DFT results

When C16H13BrN2O4S [P-1] is calculated with r²SCAN + spin-orbit coupling, the r2SCAN gap with the coupling is 2.23 eV. When S2O5F2 [P-42_1c] is calculated with r²SCAN + spin-orbit coupling, the r2SCAN gap with the coupling is 6.74 eV. When Lu2Ti2O7 [C2/m] is calculated with r²SCAN + spin-orbit coupling, the r2SCAN gap with the coupling is 4.01 eV. When RbKHfO3 [C2/c] is calculated with r²SCAN + spin-orbit coupling, the r2SCAN gap with the coupling is 3.96 eV. We ran r²SCAN + spin-orbit coupling on K2NaGaO3 [Cmme] and found that its r2SCAN gap with the coupling is 3.35 eV. We ran r²SCAN + spin-orbit coupling on Mg2CdO3 [P-3m1] and found that its r2SCAN gap with the coupling is 2.73 eV. We ran r²SCAN + spin-orbit coupling on C2H10N2O8P2Zn2 [C2/c] and found that its r2SCAN gap with the coupling is 4.97 eV. We ran r²SCAN + spin-orbit coupling on CsRb2GaAs2 [Ibam] and found that its r2SCAN gap with the coupling is 0.71 eV. We ran r²SCAN + spin-orbit coupling on dolomite-type MgSn(BO3)2 and found that its r2SCAN gap with the coupling is 4.68 eV. We ran r²SCAN + spin-orbit coupling on MgCd2O3 [Cmc21] and found that its r2SCAN gap with the coupling is 1.28 eV. When GaPTeS3 [P1] is calculated with r²SCAN + spin-orbit coupling, the r2SCAN gap with the coupling is 1.61 eV. We ran r²SCAN + spin-orbit coupling on AgIrI4 [C2/m] and found that its r2SCAN gap with the coupling is 0.53 eV.